- PbS2Zn in Pmn21, No. 31: DFT-PBEsol theoretical direct band gap 1.773 eV